DFT results

## germanium ditelluride (GeTe2) [I-42d]
G0W0@r2SCAN results
one-shot GW band gap: 0.96 eV
observed: GeTe2 (cubic): optical gap 0.7 eV (film, annealed at 200 °C, crystallised, some Te-Te bonds, Tauc plot)

## hexagonal manganese antimonide
DFT (r2SCAN) results
D_calc: 6.77 g/cc
ΔE vs. competing phases: -36 meV per atom
energy of cohesion: 3.11 eV/atom
N(EF): 0.41 per eV per atom
observed: density 6.9 g/cm³ (hexagonal, 298 K)

## HfZrC [Imma], (101) surface
DFT (r2SCAN) results
surface energy per unit area: 2.37 J/m^2

## LiAgGa2 [I-4m2]
r2SCAN+rVV10 results
formation energy: -0.14 eV/atom

## (11-2) NdVO3 surface [P21/m]
r2SCAN+U results
surface energy per unit area: 1.40 J/m^2

## CaZrSb [P4/nmm]
DFT (r2SCAN) results
D_calc: 5.23 g/cc
ΔE vs. competing phases: 18 meV per atom
energy of cohesion: 4.36 eV/atom
N(EF): 0.27 per eV per atom

## NbSeF9 [R3]
r2SCAN+rVV10 results
formation energy: -2.68 eV/atom

## (312) Hf2Ga surface [I4/mcm]
DFT (r2SCAN) results
work function: 4.00 eV

## BaCaHgTe3 [Cmcm]
hybrid DFT (HSE06) results
theoretical Eg: 1.62 eV

## Zr5CuPb3 [P63/mcm]
DFT (r2SCAN) results
formation energy: -0.39 eV/atom

## (110) η-carbide Mo4Co2C surface
DFT (r2SCAN) results
surface energy per unit area: 3.00 J/m^2

## L12 Ni3Ge, He_i
DFT (r2SCAN) results
He binding energy (one added atom): -4.83 eV
volume change on inserting one He atom: 9.3 Å³
Δμ_tot of the cell upon incorporation of a single He atom: -1.53 μ_B

## YCu2O4 [C2/c]
r2SCAN+U results
compression modulus: 173 GPa

## AlTi4N3 MAX phase, species: O2
DFT (r2SCAN) results
energy liberated on incorporation of O2: 10.14 eV per molecule
gravimetric O2 uptake in the first step: 11.7 %

## V12FeGe3 [Pmmm]
DFT (r2SCAN) results
remark: 52% if the elements aren't told apart
surface area fraction of the dominant form on the equilibrium crystal shape: 17 %

## MnGaSi [I4/mmm]
r2SCANh results
volume: 13.1 Å³/atom

## BiInTe [Pbam]
r2SCAN+rVV10 results
shear modulus of elasticity: 12 GPa
elastic modulus (E): 30 GPa

## (201) Pd4CdSi2 surface [P42/mnm]
DFT (r2SCAN) results
surface energy per unit area: 1.23 J/m^2

## epsilon-VO(PO4) [Cc]
hybrid DFT (HSE06) results
theoretical Eg: 3.30 eV

## MnRhBi3 [Cmmm]
r2SCAN+rVV10 results
energy barrier for interlayer sliding: 4.22 meV Å⁻²
sliding energy barrier (higher value if there are two interlayer gaps): 4.22 meV Å⁻²

## Zr3Ru4Ga [P4/mmm]
DFT (r2SCAN) results
formation energy: -0.66 eV/atom

## YSc2Mg2 [I4/mmm]
DFT (r2SCAN) results
shear modulus of elasticity: 25 GPa
elastic modulus (E): 64 GPa

## AgAuSc2O4 [P-3m1]
DFT (r2SCAN) results
ε∞: 6.01
frequency of the lowest Γ-point optical mode: 20 1/cm
wavenumber of the highest vibrational mode at the Brillouin zone center with TO–LO splitting: 698 1/cm

## (10-1) Ca2RhIrO6 surface [C2/m]
RPBE results
OOH adsorption energy (RPBE): 3.25 eV